Computed values

When vacancy-ordered double perovskite Cs2RuBr6 is calculated with SevenNet-l3i5 (machine-learned potential), the formation energy is -1.12 eV per atom.

When FePt2Hg (P4/mmm) is calculated with SOGGA, the formation energy is -0.12 eV per atom.